Crystal & Space group & Method & Volume [Å³/atom] \\
\hline
CsLaS$_2$ & No. 160 & DFT-HSE06 & 32.8 \\
In$_5$As$_3$S$_3$ & No. 25 & r2SCAN+D4 & 28.2 \\